formula & space group & system & functional & magnetization M [Bohr magnetons per atom] \\
\hline
Ti2CrCN2 & P-3m1 & -2.25% biaxial strain in the (11-20) plane, other dimensions held & GGA-PBEsol & 0.4 \\